According to r2SCAN, PdSeO3 (C2/m, no. 12) has an electronic dielectric constant of 5.04.

According to r2SCAN, Cs2SnSb2 (Ibam) has an electronic dielectric constant of 6.47.

At the r2SCAN level, NaAlSi2O6 jadeite shows an electronic dielectric constant of 2.73, a lowest optical phonon frequency of 129 cm-1, a highest phonon frequency at Γ with the non-analytical term correction of 1185 cm-1 and a negative-permittivity bandwidth in the 770–1250 cm⁻¹ range of 39 cm-1.

At the r2SCAN level, SmBiB2O6 (P-1, no. 2) shows an electronic dielectric constant of 4.01, a lowest optical phonon frequency of 43 cm-1, a highest phonon frequency at Γ with the non-analytical term correction of 1162 cm-1 and a negative-permittivity bandwidth in the 770–1250 cm⁻¹ range of 10 cm-1.